Simulation summary

compound & space group & case & method & remark & result \\
\hline
reactant complex of the gas-phase ligand exchange Rh(MeCp)(chd) + AlCl3 → Rh(chd)Cl + Al(MeCp)Cl2 & - & singlet; chd: 1,3-cyclohexadiene & PW6B95-D3(BJ)//ωB97X-D3(BJ) & not checked against measurements & relative enthalpy ΔH at 298 K (isolated reactants taken as zero) -81.4 kJ/mol \\
N3≡Ga• + NH2 near the polar-face SiO2/GaN interface & - & d = 0.6 Å into GaN, interface 1: Ga-polar GaN(0001)/SiO2 & HSE06 hybrid DFT & one site in one model; a metastable level; a lower structure may be missing; the passivant also bonds to other atoms; its depth differs with its charge; this method missed its lab check & Et − Ev (+2/+1), GaN 1.12 eV; Et − Ev (+1/0), GaN 0.21 eV \\
tetragonal ordered Ga0.5Al0.5Sb & P-4m2, #115 & As_i, chemically ordered alloy & r²SCAN+rVV10 & the spin is unsure; a lower state may be missing & unpaired electron count at charge +1 0.0; unpaired electron count at charge 0 1; unpaired electron count at charge -1 0.0; m_loc(As), q = 0, PAW-sphere projection 0.09 Bohr magnetons \\
TaN(001)/a-Al2O3/TaN(001) stack & - & Al atom (bonded to 3 O at 1.75 to 1.79 Å and 1 N at 1.76 Å; 2.4 Å into the amorphous Al2O3 from the electrode's outer plane) in a stack & LAK ΔSCF on r²SCAN geometries & atoms' shifts narrowly missed their lab check; one small model of the interface; the stack has a lower, rebuilt form; the shift's zero is unsure by a few tenths of an eV; the frozen core made Al's shifts 12% off in test molecules & Al 2p XPS chemical shift referenced to the average binding energy of amorphous Al2O3 sites 3 to 5.5 Å from the metal -1.25 eV \\
reduced-density amorphous InGaZnO4 (ρ = 5.53 g cm⁻³) & - & nearest metal to an H on metal at interstitial H (charge -1) & r²SCAN ΔSCF & not checked against measurements; a learned potential made the glass; without the cell's charged background, about 0.2 eV higher per unit of positive charge; most sites include a lasting rearrangement of the glass; most sites probably have a lower form & Ga 2p core-level shift (CLS) averaged over 8 Ga sites and referenced to the mean Ga binding energy in the defect-free film -0.15 eV; lowest Ga 2p chemical shift from the mean gallium binding energy in the defect-free film (8 sites where the atom is gallium) -0.43 eV; Eb(Ga 2p, highest of 8 Ga sites) − Eb(Ga 2p, defect-free film mean) 0.19 eV; ΔBE(Ga 2p) vs. the defect-free film's Ga mean, avg. of the 4 sites bonded to 3 O + 1 H -0.07 eV \\
bare (100) face of TiN & - & S atom (bonded to O) of intact adsorbed SOCl2, surface coverage 0.86 nm⁻² & RPBE ΔSCF on r²SCAN+rVV10 geometries & not checked against measurements; partly dissociated, with a bond stretched by over 18%; at best metastable, as a reacted form is lower & ΔBE(S 2p3/2) vs. S bonded to O and 2 Cl in SOCl2(g) (adsorbate-free surface work function added) -8.86 eV \\
monoclinic Al7BN8 & Cm, #8 & Nb_Al, chemically ordered alloy, 4b site, 4 N neighbors, mean bond length 1.90 Å & DD-RSH-CAM & - & nearest-neighbor Nb-N distance (charge state -4) 2.11 Å; off-center displacement of Nb (charge state -4) 0.34 Å \\
silver (111) surface, bare before adsorption, with 1.2 × 10¹⁴ S atoms/cm² adsorbed & - & 0.86 nm^2 surface supercell & rev-vdW-DF2//r²SCAN+rVV10 & r2SCAN+rVV10 missed its lab check on level shifts & WF 5.14 eV; work function change upon surface modification 0.40 eV \\
sapphire (Al2O3) & - & C_Al-C_Al associate, charge +3, spin 1/2, about C1 symmetry, nucleus: O with 4 Al at 1.87 to 2.05 Å, 2.47 Å from the atom with the most spin & r²SCAN on HSE06 geometries & in a test radical the isotropic part was over 25% off the all-electron value & isotropic ¹⁷O hyperfine constant A_iso -24.1 MHz; A_dip(¹⁷O) (A∥ = A_iso + 2A_dip) -26.2 MHz \\
N2O* dissociation to N2* + O* on PF3/Ir(111) with 2.9 PF3 species/nm² & - & cell cross-section 1.03 nm^2 & harmonic transition-state theory on RPBE//rev-vdW-DF2 & - & log10 of the reverse reaction rate per site in s⁻¹ at unit coverages and 300 °C -7.9; log10 γ (reaction probability per gas-phase collision with the surface, no blocking by the layer, 300 °C) -7.2 \\
(CH3)2NNH2* → N(CH3)2* + NH2* on Rh(111) precovered with 6.0 Cl atoms/nm² & - & cell cross-section 1.01 nm^2 & optB88-vdW//rev-vdW-DF2 & the same calculation in rev-vdW-DF2 missed its lab check on clean surfaces' barriers; the layer rearranges into a higher form than its reference, and a lower one may exist & intrinsic activation energy of the surface step, from the adsorbed reactant 0.74 eV; ΔEa,app (covered − clean), with gas-phase reference states 0.44 eV \\
orthorhombic (Pca2_1) ZrO2(111) ferroelectric capacitor with Ru(0001) electrodes at zero bias & - & 6 cation planes thick, hcp Ru strained to fit the film, abrupt single-domain model, polarization counted from cubic fluorite, with 1/2 F added for each outermost cation at its top interface, polarized away from the top interface, planes counted from the interface that the polarization points away from & r²SCAN+rVV10 & not checked against measurements & plane-resolved DOS at E = EF in cation plane no. 1 0.025 per eV per cation; plane-resolved DOS at E = EF in cation plane no. 2 0.0012 per eV per cation; plane-resolved DOS at E = EF in cation plane no. 3 0.00012 per eV per cation; plane-resolved DOS at E = EF in cation plane no. 4 0.00031 per eV per cation; plane-resolved DOS at E = EF in cation plane no. 5 0.0055 per eV per cation; plane-resolved DOS at E = EF in cation plane no. 6 0.11 per eV per cation \\
bare Ru(0001) & - & band of the antisymmetric C-H stretch of CH3 bonded to C (4 modes per cell) at the reacting site before the step ZnEt* → Zn* + Et* (earlier: ZnEt2 dissociates at its bond to Et), 1.0 nm² cell & DFT (PBEsol) & - & ⟨d⟩ of the stretching bonds 1.104 Å \\
α-cristobalite SiO2(101) with a single-silanol density of 4.9 nm⁻² & - & reaction O-GaEt(OH)* + H2O → O-Ga(OH)2* + C2H6 (co-reactant's ligand exchange; following O-H* + GaEt3 → O-GaEt2* + C2H6 and then O-GaEt2* + H2O → O-GaEt(OH)* + C2H6; the grafted Ga is bonded to one O and one OH of the surface), slab area 1.63 nm² per cell & r²SCAN+rVV10 & - & Ga–O interatomic distance for the new bond in the product structure 1.80 Å; H–O interatomic distance for the new bond in the product structure 0.98 Å \\
W-doped MgZnO2 (Pmc2₁), 6.25% W_Zn, 1.3×10²¹ cm⁻³ & - & ordered alloy, periodic array of neutral dopants, at the undoped r2SCAN lattice, site symmetry 1, no spin-orbit coupling & HSE06 on r²SCAN geometries & not checked against measurements; another form is close in energy, and other methods may prefer it & calculated mean energy of the minority-spin W d level in the gap (above the valence band edge) 2.80 eV; calculated bottom of the minority-spin W d level in the gap (above the valence band edge) 2.78 eV; calculated top of the minority-spin W d level in the gap (above the valence band edge) 2.85 eV; filling of the minority-spin W d level in the gap 100 %; share on W of the minority-spin W d level in the gap 26 % \\
bare Mo(110) & - & gain peak (mostly the antisymmetric deformation of CH3 bonded to three Mo) in the infrared difference spectrum (after less before, reacting groups only, field normal to the surface, 20 cm-1 line width) of the step AlMe2(OiPr) → AlMe(OiPr)* + Me*, 1.1 nm² cell & r²SCAN+rVV10 & such values missed their lab check in r2SCAN+rVV10; the product may have lower forms & harmonic normal-mode frequency 1294 1/cm \\